compound & system & method & remark & average length of the bonds undergoing the stretching vibration [Å] & Cartesian force constant of the bonded pair projected onto the bond axis [eV/Å²] & weight of the assigned motion in the band [%] \\
\hline
amorphous SiO$_{2}$ with a surface OH density of 4.1 nm⁻² & band of the N-C stretch of CH3 bonded to N (mixed with the C-C stretch of CH3 bonded to C; the lower in wavenumber of 2 such; 2 modes per cell) at the reacting site before the step O-H* + O-Hf(NEtMe)3* → (O)2Hf(NEtMe)2* + HNEtMe (earlier: Hf(NEtMe)4 binds at O-H and loses NEtMe as HNEtMe), 1.5 nm² per periodic cell & r2SCAN+rVV10 & one small patch, and a learned potential made the glass & 1.459 & 19.0 & 26 \\